DFT results

Formula	Symmetry	Case	Functional	Remark	Result
α-quartz silica	P3221	substitutional antimony on the silicon site, charge 0, spin 1/2, about C1 symmetry, nucleus: O with 1 Si at 1.62 Å and 1 Sb at 1.97 Å, 1.97 Å from the atom with the most spin	r²SCAN on HSE06 geometries	in a test radical the isotropic part was over 25% off the all-electron value	Fermi contact hyperfine coupling a_iso of ¹⁷O -109 MHz; A_dip(¹⁷O) (A∥ = A_iso + 2A_dip) -41.0 MHz
baddeleyite-type hafnium oxide	-	substitutional tin on the hafnium site, charge -1, spin 1/2, about C1 symmetry, nucleus: O with 3 Hf at 2.09 to 2.21 Å and 1 Sn at 2.36 Å, 2.36 Å from the atom with the most spin	DD-PBE0 on HSE06 geometries	this charge is never the stable one	Fermi contact hyperfine coupling a_iso of ¹⁷O -60.8 MHz; A_dip(¹⁷O) (A∥ = A_iso + 2A_dip) -6.18 MHz; ¹⁷O nuclear quadrupole coupling e²Qq/h -1.36 MHz; atomic spin population (Voronoi partitioning) 0.056 electrons